Simulation summary

Task: estimate the HSEsol result for tetragonal KAu₂As (I4₁/amd, tetragonal).
Answer: theoretical least direct gap 0.99 eV, density 6.54 g/cm³ and energy above competing phases 68 meV/atom

Q: What does HSE06 give for rhombohedral Tl₃GeTe₃ (R3̄, rhombohedral)?
A: The theoretical least direct gap is 1.13 eV.